First-principles data

Sr4Bi2O in P21/m, neutral Bi interstitial, 28-atom cell by r²SCAN+D3(BJ)-ATM → calculated gap between filled and empty levels 0.145 eV
CGe7Si5Sn3 in Cm, No. 8, neutral Va_Si defect (site 3 of 5), simulation box of 48 atoms by TM → density of states within about 0.4 eV of the Fermi level 0.175 states/eV per atom
pseudolyonsite (Cu3O8V2), Bi_Cu defect (site 1 of 2), 1/6 substitution by hybrid DFT (HSE06) (remark: not the ground state; doubtful) → calculated widest gap near the Fermi level 2.212 eV [measured: Cu3O8V2 (phase not stated): band gap 2.0 eV (n-type, approximate)]
Al4CoIr5 in P4/mmm, No. 123, (110) surface, 8.4 Å thick by hybrid DFT (HSE06) → calculated band gap 0.0 eV
C4S4V7Zr in Cmc21, No. 36, two solute atoms far from each other by hybrid DFT (HSE06) (remark: doubtful: it includes the strain energy of another functional's geometry) → interaction energy of the pair (negative for attraction) 0.021 eV
ordered Rb0.5Li0.5Br in P4/nmm, No. 129 by TASK (remark: doubtful) → hole mass (harmonic mean over directions) 0.906 m_e
Hf2Se6Ta in R-3, No. 148, 2D sheet, 1-layer by r²SCAN+D3(BJ) → mean distance to the nearest neighbour 2.621 Å, height between the outermost atoms 3.178 Å, lattice constant a 6.340 Å
Se4V5 in I4/m, No. 87, (110) surface, 19.5 Å thick by DFT (LDA) (remark: doubtful: it includes the strain energy of another functional's geometry) → surface energy 0.8 J/m²
InAlSe2 in R3m, (11-20) surface, 3.7 Å film by DFT (r2SCAN) → calculated band gap 1.3 eV
Mg4TeSeCl4 in C2/m by r²SCAN+D3(BJ) → mean electron effective mass 0.45 electron masses
Mn4Ni5Pd in Pmmm, No. 47 by BEEF-vdW → formation energy -0.1 eV per atom
B4Ca2CoRu3 in P-4m2, No. 115, C_B defect (next to 4 Ru), 1/16 substitution by optB88-vdW → density of states within about 0.4 eV of the Fermi level 0.449 states/eV per atom
Co7FeMn2 in P1, No. 1 by BEEF-vdW → density of states within about 0.4 eV of the Fermi level 1.191 states/eV per atom, spin polarisation near the Fermi level -33.48 %, largest spin moment on one atom 2.677 μB
In2Pd8Zn, slab cut parallel to the (110) plane, roughly 12 angstroms thick, using the ordered phase's crystallographic axes by hybrid DFT (HSE06) → calculated band gap 0.0 eV
Cu7Y3Zn2 in C2/m, No. 12 by vdW-DF3-opt1 → density of states within about 0.4 eV of the Fermi level 0.581 states/eV per atom
AgCu3Pd2, slab cut parallel to the (101) plane, approximately 8 Å thick, {310} in cubic notation, with nickel replacing the outermost copper by DFT (PBEsol) → density of states within about 0.2 eV of the Fermi level 0.780 states/eV per atom, spin polarisation near the Fermi level -49.94 %, largest spin moment on one atom 0.734 μB
MgY2O4 in Imma by HSE12 → calculated widest gap near the Fermi level 5.682 eV, calculated gap between filled and empty levels 5.682 eV
CaIn4MgNi2 in Amm2, No. 38, Ba_Ca defect, 1/4 substitution by vdW-DF-cx → density of states within about 0.4 eV of the Fermi level 0.431 states/eV per atom
La3SSe2 in P-3m1, No. 164, O_S defect, 1/4 substitution by DFT (PBEsol) → substitution energy -0.6 eV
CdIn4SSb4 in R3m, No. 160, (11-20) surface, 6.8 Å thick by hybrid DFT (HSE06) → calculated smallest direct gap 1.123 eV
AlCaCu2S4 in I-42m, No. 121, neutral S_Al defect, simulation box of 32 atoms by vdW-DF3-opt2 → density of states within about 0.4 eV of the Fermi level 0.297 states/eV per atom
CuBSSe in Cc, (010) surface, 10.8 Å film by hybrid DFT (HSE06) → electron affinity 3.6 eV
Al2Fe3Si in P63/mmc, No. 194, (10-10) surface, 12.4 Å thick by r²SCAN+rVV10 → net magnetic moment 1.0 μB per atom
Cu3PSe4 in Pmn21, No. 31, Hg_Cu defect (site 1 of 2), 1/12 substitution by PET-OMat-S (machine-learned potential) → substitution energy 0.6 eV
CaPtGe in Imm2 by PET-OMAD-S (machine-learned potential) → formation energy -0.9 eV per atom
UPtAu4 in F-43m by DFT (PBEsol) → lattice constant a 7.623 Å, density 18.31 g/cm³, mean distance to the nearest neighbour 2.846 Å, mean distance from Pt to its 16 nearest neighbours 3.195 Å
InN7Sc4Y2 in Imm2, No. 44, neutral Va_N defect (site 1 of 7), pure-element reservoirs, 28-atom supercell by PET-OMAD-S (machine-learned potential) → formation energy 2.5 eV
CoH6K2Mg in P-3, No. 147, neutral H_i defect, pure-element reservoirs, 30-atom supercell by hybrid DFT (HSE06) (remark: doubtful: it includes the strain energy of another functional's geometry) → formation energy -0.6 eV
AlLaMgNi, slab cut parallel to the (110) plane, approximately 8 Å thick, indexed in the ordered unit cell, with Tl on the outermost Al sites by N12-SX → density of states within about 0.2 eV of the Fermi level 0.493 states/eV per atom
MnNi5 in Cmmm, No. 65, (100) surface, 3.5 Å thick by DFT (r2SCAN) → density of states within about 0.2 eV of the Fermi level 1.262 states/eV per atom, spin polarisation near the Fermi level -71.52 %, largest spin moment on one atom 4.163 μB
AlAu3Pd4 in I4/mmm, No. 139, (100) surface, 10.2 Å thick by WC → work function 5.0 eV
theta-Al2O3 in C2/m, H substituting for O (site 1 of 3), 2.78% H by hybrid DFT (HSE06) → calculated widest gap near the Fermi level 5.074 eV, calculated gap between filled and empty levels 1.484 eV, net spin moment of the cell 1 μB, largest spin moment on one atom 0.109 μB [measured: undoped Al2O3 (θ, C2/m): band gap 7.4 eV]